Calculated properties

BaSrAl8 [No. 65], -1.6% uniaxial deformation along [100]
functional: PBE
distance from strontium to the furthest atom in its first coordination sphere: 3.611 Å
average transverse strain: 0.306 %

Sr2Cu3O5 [No. 71], -2% isotropic strain within the (100) plane
functional: PBEsol
distance from strontium to the furthest atom in its first coordination sphere: 2.704 Å
strain perpendicular to the (100) plane: 1.967 %

CrB-type SrSi, -1.2% isotropic strain within the (100) plane
functional: PBE
distance from strontium to the furthest atom in its first coordination sphere: 4.003 Å
strain perpendicular to the (100) plane: 0.779 %

BaSrZrHfO6 [No. 47], 10 GPa
functional: PBEsol
distance from strontium to the furthest atom in its first coordination sphere: 2.881 Å
volumetric strain: -5.134 %

Ba3SrSi8 [Cmmm], -1.6% biaxial strain in the (001) plane
functional: PBEsol
distance from strontium to the furthest atom in its first coordination sphere: 3.381 Å
strain perpendicular to the (001) plane: 2.303 %

orthorhombic SrSnO3 [No. 62]
functional: PBE
distance from strontium to the furthest atom in its first coordination sphere: 2.885 Å

CsRbSr2Cl6 [No. 38], -0.5% isotropic strain within the (001) plane
functional: r2SCAN
distance from strontium to the furthest atom in its first coordination sphere: 2.923 Å
strain perpendicular to the (001) plane: 0.783 %

SrBiO2I [No. 63], -1% uniaxial deformation along [100]
functional: PBEsol
distance from strontium to the furthest atom in its first coordination sphere: 2.460 Å
average transverse strain: 0.282 %